Calculated properties

crystal & symmetry & case & functional & remark & result \\
\hline
ReSTe & F$\bar{4}$3m, cubic & (0 0 1) face, 15.3 Å thick film & GGA-PBE & - & surface energy 0.49 J/m² \\
Hg3Zn3Se5Te & P3m1 & - & GGA-PBEsol & - & second-order elastic constant C$_{33}$ 103.8 GPa; second-order elastic constant C$_{44}$ 14.73 GPa; Poisson's ratio from the Hill-averaged bulk and shear moduli 0.355 \\
InAlSe$_3$ & R3c, rhombohedral & - & HSE06@PBE & - & calculated electronic band gap 1.01 eV \\
Mg$_2$Zn$_5$CdO$_8$ & P1, triclinic & - & r2SCAN+rVV10 & - & hole effective mass (harmonic mean over directions) 0.786 m0 \\
Fe$_5$Co & Cmmm, orthorhombic & point defect Ni$_{Co}$, 25% Ni doping & GGA-PBE & - & density of states within about 0.4 eV of the Fermi energy 0.962 states/eV per atom; spin polarization near E$_F$ -1.27 %; net μ$_{spin}$ per cell 52.43 μ_B; largest local magnetic moment (spin contribution) 2.508 μ_B \\
YCuAs$_2$ & P4/nmm, tetragonal & (1 0 0) face, 5.8 Å thick film & GGA-PBEsol & - & surface energy 1.37 J/m² \\
TiHfCN & R3m & - & optB88-vdW & - & density of states within about 0.4 eV of the Fermi energy 0.305 states/eV per atom \\
NbW$_2$S$_4$Se$_2$ & Cm, monoclinic & - & optB88-vdW & - & density of states within about 0.4 eV of the Fermi energy 0.309 states/eV per atom \\
AgTaS$_3$ & Cmcm, orthorhombic & point defect Mo$_{Ta}$, sublattice concentration 1/6 & r²SCAN & - & density of states within about 0.4 eV of the Fermi energy 0.118 states/eV per atom \\
TiSe$_2$ (titanium(IV) selenide) & - & neutral point defect V$_{Ti}$ in a sheet, 36-site supercell & r²SCAN & doubtful & vacuum work function 6.11 eV \\
Rh (elemental rhodium) & - & thin (110)-oriented layer, roughly 8 Å in thickness, outermost Rh sites occupied by Fe & GGA-PBEsol & - & average nearest-neighbour interatomic distance 2.500 angstrom; vertical distance between the top and bottom atoms 6.296 angstrom; separation between a replacement atom and the closest atom in the rest of the thin film 2.484 angstrom \\
Pb3S2Te & P-3m1 & Se substituting for Te, 1 in 4 & GGA-PBE & - & substitution energy -0.33 eV \\
TiSi (titanium monosilicide) & Cmmm, orthorhombic & - & LDA & - & lattice parameter a 3.578 angstrom; unit-cell parameter b 4.098 angstrom; lattice constant c 3.768 angstrom \\
orthorhombic TiNiSi & Pnma, orthorhombic & (0 0 1) face, 13.9 Å thick film & r²SCAN & - & surface energy 2.84 J/m² \\
Zr3NbW2N6 & Cm & - & optB88-vdW & - & density of states within about 0.4 eV of the Fermi energy 0.358 states/eV per atom \\
CuPt-ordered In$_{0.5}$Ga$_{0.5}$As & - & (11$\bar{2}$0) face, 12.5 Å thick film & r2SCAN+D4 & - & ionization energy 5.12 eV \\